First-principles data

* the aqueous oxidation of the Si-H bond of Si(OH)3-H by H2O2, 3 further explicit waters, etchant at 1 mol/L, multistep oxidation: LC-ωPBE-D3(BJ)/SMD//B3LYP-D4 (remark: this method missed its lab check; the change with temperature is unreliable) log10 of the Eyring rate constant per bond (s⁻¹) at 80 °C and 1 M etchant -10.4
* the aqueous cleavage of the Ga-N bond of [Ga(OH)3-NH2]⁻ (a cluster model of GaN in an alkali) by F⁻, 3 further explicit waters, etchant at 1 mol/L, a path on which the metal first binds the new group: ωB97M-V/C-PCM//B3LYP-D4 (remark: this method missed its lab check; the change with temperature is unreliable; continuum solvation is poor at so high a charge; the metal has fewer neighbors than in many solids, so may react far more easily than its film; the metal may hold too few waters; ωB97M-V's barriers on metals are below measured ones) log10 of the Eyring rate constant per bond (s⁻¹) at 80 °C and 1 M etchant 3.6
* Si-Cl bond cleavage in SiH(SiH3)2-Cl (cluster model of halogen-etched Si) by aqueous OH⁻, 3 additional explicit water molecules, 1 M etchant, direct pathway without adduct formation: ωB97M-V/C-PCM//B3LYP-D4 (remark: this method missed its lab check; the change with temperature is unreliable; rough, as its top isn't a saddle) log10 of the Eyring rate constant per bond (s⁻¹) at 80 °C and 1 M etchant 5.6
* aqueous cleavage of the Si-O bond of Si(CH3)3-OSi(CH3)2(OSi(CH3)3) by OH⁻, 3 added explicit waters, c(etchant) = 1 mol/L, along the associative path: LC-ωPBE-D3(BJ)/SMD//B3LYP-D4 (remark: this method missed its lab check; the change with temperature is unreliable) log10 of the Eyring rate constant per bond (s⁻¹) at 80 °C and 1 M etchant -3.2
* Si-H cleavage reaction between the OH⁻ anion and SiGe in aqueous media (cluster model: Si(GeH3)3-H), 3 added explicit waters, c(etchant) = 1 mol/L, along the associative path: ωB97M-V/C-PCM//B3LYP-D4 (remark: this method missed its lab check; the change with temperature is unreliable) log10 of the Eyring rate constant per bond (s⁻¹) at 80 °C and 1 M etchant 0.2
* Si–N bond cleavage by F⁻ in the silicon nitride cluster model Si(OH)3-NH2 in aqueous solution, 2 added explicit waters, c(etchant) = 1 mol/L, along the associative path: ωB97M-V/C-PCM//B3LYP-D4 (remark: this method missed its lab check; the change with temperature is unreliable; ωB97M-V's Si-N barriers are far below those from measured etch rates) log10 of the Eyring rate constant per bond (s⁻¹) at 80 °C and 1 M etchant 5.9
* Si–Sn bond oxidation in SiF3-SnH3 (SiGeSn model cluster) by aqueous HO2⁻, microsolvated by 3 additional H2O, c(etchant) = 1 mol/L, oxidation in multiple steps: ωB97M-V/C-PCM//B3LYP-D4 (remark: this method missed its lab check; the change with temperature is unreliable; B3LYP-D4 and ωB97M-V disagree, so the saddle may be misplaced) log10 of the Eyring rate constant per bond (s⁻¹) at 80 °C and 1 M etchant 5.8
* the aqueous cleavage of the Si-O bond of Si(CH3)(OH)2-OSi(OH)3 (a cluster model of a low-k organosilicate) by water (helped by H3PO4), 3 further explicit waters, etchant at 1 mol/L, direct path with no adduct: LC-ωPBE-D3(BJ)/SMD//B3LYP-D4 (remark: this method missed its lab check; the change with temperature is unreliable) log10 of the Eyring rate constant per bond (s⁻¹) at 80 °C and 1 M etchant -1.5, log10 of the Eyring rate constant per bond (s⁻¹) at 160 °C and 1 M etchant -1.1
* acetic acid attack in water that cleaves the Ge–O bond of a Ge(OH)3-OGe(OH)3 cluster used to model GeO2, 3 added explicit waters, c(etchant) = 1 mol/L, along the associative path: PBE0-D3(BJ)/SMD//B3LYP-D4 (remark: this method missed its lab check; the change with temperature is unreliable) log10 of the Eyring rate constant per bond (s⁻¹) at 80 °C and 1 M etchant 4.6
* breaking of the Hf-O bond by H3PO4(aq) in hafnium silicate modeled as the cluster HfF3-OSi(OH)3, 1 M etchant, 3 more waters treated explicitly, bond from the metal to the incoming group forms first: PBE0-D3(BJ)/SMD//B3LYP-D4 (remark: this method missed its lab check; the change with temperature is unreliable; rough, as its top isn't a saddle; the metal has fewer neighbors than in many solids, so may react far more easily than its film; the metal may hold too few waters; ωB97M-V's barriers on metals are below measured ones; forms with a further bridge, which can be much lower, were left out) log10 of the Eyring rate constant per bond (s⁻¹) at 80 °C and 1 M etchant 4.5, log10 of the Eyring rate constant per bond (s⁻¹) at 160 °C and 1 M etchant 6.0
* aqueous Si(OH)3-OSi(OH)F2 + HF + H3O⁺ reaction (Si–O cleavage, SiO2 cluster model), associative mechanism, 3 additional explicit waters, preformed etchant complex at 1 mol/L: r²SCAN-D4/SMD//B3LYP-D4 (remark: this method missed its lab check; the change with temperature is unreliable) lg(k/s⁻¹) per bond from Eyring theory at 80 °C and c(preassociated etchant) = 1 mol/L 3.2
* aqueous cleavage of the Si-Cl bond of Si(OSiH3)(OH)2-Cl (a cluster model of SiO2 with leftover Cl) by F⁻, 3 added explicit waters, c(etchant) = 1 mol/L, along the associative path: ωB97M-V/C-PCM//B3LYP-D4 (remark: this method missed its lab check; the change with temperature is unreliable) log10 of the Eyring rate constant per bond (s⁻¹) at 80 °C and 1 M etchant 8.8
* aqueous cleavage of the Si-O bond of SiF3-OAs(OH)2 (a cluster model of arsenic-doped oxide) by water, model with 3 extra explicit waters, reacting associatively in pure water: LC-ωPBE-D3(BJ)/SMD//B3LYP-D4 (remark: this method missed its lab check; the change with temperature is unreliable) log10 of the pseudo-first-order Eyring rate constant per bond in s⁻¹ at 80 °C in pure water 7.3, log10 of the pseudo-first-order Eyring rate constant per bond in s⁻¹ at 160 °C in pure water 6.8
* Mo–O bond cleavage in MoO2(OH)-OMoO2OH (a cluster model of MoO3) by HBr in aqueous solution, extra explicit H2O: 3, etchant: 1 mol/L, preassociated, pathway: metal binds incoming ligand first: ωB97M-V/C-PCM//B3LYP-D4 (remark: this method missed its lab check; the change with temperature is unreliable; the vibrations don't confirm a saddle; the metal has fewer neighbors than in many solids, so may react far more easily than its film; the metal may hold too few waters; ωB97M-V's barriers on metals are below measured ones; forms with a further bridge, which can be much lower, were left out) lg(k/s⁻¹) per bond from Eyring theory at 80 °C and c(preassociated etchant) = 1 mol/L 5.0
* bond-breaking attack of water aided by F⁻ on the Si–Si bond of the Si model cluster Si(SiH3)(OH)2-SiH3 in aqueous solution, 3 added explicit waters, c(etchant) = 1 mol/L, along the associative path: ωB97M-V/C-PCM//B3LYP-D4 (remark: this method missed its lab check; the change with temperature is unreliable) log10 of the Eyring rate constant per bond (s⁻¹) at 80 °C and 1 M etchant 1.4
* HO2⁻ oxidation of the silicon–hydrogen bond of SiF3-H in aqueous medium, microsolvated by 3 additional H2O, c(etchant) = 1 mol/L, oxidation in multiple steps: ωB97M-V/C-PCM//B3LYP-D4 (remark: this method missed its lab check; the change with temperature is unreliable; probably too high, as this functional overestimates saddles with a long O-O bond) log10 of the Eyring rate constant per bond (s⁻¹) at 80 °C and 1 M etchant -0.1
* Si-N hydrolysis in Si(NHSiH3)3-NH2 (SiN cluster model, aqueous, F⁻-assisted), 3 added explicit waters, c(etchant) = 1 mol/L, along the associative path: PBE0-D3(BJ)/SMD//B3LYP-D4 (remark: this method missed its lab check; the change with temperature is unreliable; ωB97M-V's Si-N barriers are far below those from measured etch rates) log10 of the Eyring rate constant per bond (s⁻¹) at 80 °C and 1 M etchant -3.7
* water-induced Si–Si bond scission in the Si(OH)3-SiH3 cluster model of silicon in aqueous solution, no further explicit waters, etchant at 1 mol/L, direct path with no adduct: ωB97M-V/C-PCM//B3LYP-D4 (remark: this method missed its lab check; the change with temperature is unreliable) log10 of the pseudo-first-order Eyring rate constant per bond in s⁻¹ at 80 °C in pure water -10.1, log10 of the pseudo-first-order Eyring rate constant per bond in s⁻¹ at 160 °C in pure water -6.6
* the aqueous oxidation of the Si-Ge bond of Si(GeH3)(OH)2-GeH3 (a cluster model of SiGe) by peracetic acid, 3 further explicit waters, etchant at 1 mol/L, multistep oxidation: ωB97M-V/C-PCM//B3LYP-D4 (remark: this method missed its lab check; the change with temperature is unreliable; ωB97M-V's barriers for Ge and SiGe are far above those from measured etch rates) log10 of the Eyring rate constant per bond (s⁻¹) at 80 °C and 1 M etchant -1.5
* the aqueous cleavage of the Si-H bond of Si(OH)3-H by water, 3 further explicit waters, in pure water, associative path: ωB97M-V/C-PCM//B3LYP-D4 (remark: this method missed its lab check; the change with temperature is unreliable) log10 of the pseudo-first-order Eyring rate constant per bond in s⁻¹ at 80 °C in pure water -4.7, log10 of the pseudo-first-order Eyring rate constant per bond in s⁻¹ at 160 °C in pure water -3.0
* the aqueous cleavage of the Ge-Ge bond of Ge(GeH3)(OH)2-GeH3 (a cluster model of germanium) by water (helped by H3PO4), 3 further explicit waters, etchant at 1 mol/L, direct path with no adduct: r²SCAN-D4/SMD//B3LYP-D4 (remark: this method missed its lab check; the change with temperature is unreliable; ωB97M-V's barriers for Ge and SiGe are far above those from measured etch rates) log10 of the Eyring rate constant per bond (s⁻¹) at 80 °C and 1 M etchant -7.3, log10 of the Eyring rate constant per bond (s⁻¹) at 160 °C and 1 M etchant -5.6
* bond-breaking attack of water aided by F⁻ on the Si–Si bond of the Si model cluster Si(SiH3)2(OH)-SiH3 in aqueous solution, 3 additional explicit water molecules, 1 M etchant, direct pathway without adduct formation: r²SCAN-D4/SMD//B3LYP-D4 (remark: this method missed its lab check; the change with temperature is unreliable) log10 of the Eyring rate constant per bond (s⁻¹) at 80 °C and 1 M etchant -1.3
* Si–Si bond rupture in aqueous medium with H3PO4 as the etching species (silicon represented by the cluster SiH(SiH3)(OH)–SiH3), 3 additional explicit water molecules, 1 M etchant, direct pathway without adduct formation: LC-ωPBE-D3(BJ)/SMD//B3LYP-D4 (remark: this method missed its lab check; the change with temperature is unreliable) log10 of the Eyring rate constant per bond (s⁻¹) at 80 °C and 1 M etchant -6.7, log10 of the Eyring rate constant per bond (s⁻¹) at 160 °C and 1 M etchant -5.1
* aqueous cleavage of the Si-Si bond of Si(SiH3)(CH3)(OH)-SiH3 (a cluster model of silicon with carbon) by F⁻, 3 added explicit waters, c(etchant) = 1 mol/L, along the associative path: ωB97M-V/C-PCM//B3LYP-D4 (remark: this method missed its lab check; the change with temperature is unreliable) log10 of the Eyring rate constant per bond (s⁻¹) at 80 °C and 1 M etchant 4.1